First-principles data

MACE-MPA-0+D3(BJ) (machine-learned potential) gives an isolated sheet of antimony tritelluride (Sb2Te3) (-1.5% biaxial strain in its plane) a lowest zone-centre optic mode frequency (negative when imaginary) of 49.21 cm^-1. optB86b-vdW gives beryllium (Be) [P63/mmc] a lowest zone-centre optic mode frequency (negative when imaginary) of 463.4 cm^-1. PBE+D3(BJ) predicts that MoSeTe [R3m] has a lowest zone-centre optic mode frequency (negative when imaginary) of 138.5 cm^-1, an average high-frequency dielectric constant of 16.81 and a n∞ (orientational average) of 4.100. PET-OMAD-S (machine-learned potential) gives In3Al3P4As2 [Cm] a lowest zone-centre optic mode frequency (negative when imaginary) of 56.74 cm^-1. PET-OMat-S (machine-learned potential) predicts that NbCoNiSi2 [I-4m2] has a lowest zone-centre optic mode frequency (negative when imaginary) of 155.7 cm^-1. DFT-PBEsol predicts that alpha-elemental gallium has a lowest zone-centre optic mode frequency (negative when imaginary) of 74.05 cm^-1. PBE+D3(BJ) predicts that 3R-molybdenum(IV) selenide (+0.75% biaxial strain in the (0001) plane) has a lowest zone-centre optic mode frequency (negative when imaginary) of 167.7 cm^-1. DFT-PBEsol predicts that TlAlPAs [P3m1] has a lowest zone-centre optic mode frequency (negative when imaginary) of 47.98 cm^-1. DFT-PBE predicts that InAlSb2 [P-4m2] (at 4 GPa) has a lowest zone-centre optic mode frequency (negative when imaginary) of 49.66 cm^-1. DFT-PBE gives Pd3Ag [I4/mmm] a lowest zone-centre optic mode frequency (negative when imaginary) of 129.7 cm^-1. DFT-r2SCAN predicts that ZnBeSeTe [P3m1] has a lowest zone-centre optic mode frequency (negative when imaginary) of 62.84 cm^-1. PET-OMat-S (machine-learned potential) predicts that Co2Pt2GeSi3 [Pm] has a lowest zone-centre optic mode frequency (negative when imaginary) of 85.00 cm^-1.